We ran HSE06 on PbCd₂STe₂ in Imm2, #44 (+1.5% biaxial strain in the (001) plane, other dimensions held) and found that its calculated minimum direct energy gap is 1.865 eV, its strain energy is 3.421 meV atom⁻¹ and its mean biaxial stress (tension positive) is 1.156 GPa.

We ran MACE-MPA-0+D3(BJ) (machine-learned potential) on RbInAsH in P6₃mc, #186 and found that its bulk modulus is 30 GPa.